First-principles data

[r²SCAN] MoW₂Al₆ (C222, #21), at 6 GPa: volume = 14.7 Å^3/atom